tetragonal CaWO₄ (space group I4₁/amd, No. 141) | HSE06 (remark: doubtful: it includes the strain energy of another functional's geometry) | relative total energy (I41/a phase taken as zero) 33.56 meV/atom
orthorhombic ScVO₄ (space group Cmcm, No. 63) | PBEsol+U (remark: doubtful: it includes the strain energy of another functional's geometry) | relative total energy (I41/a phase taken as zero) 23.10 meV/atom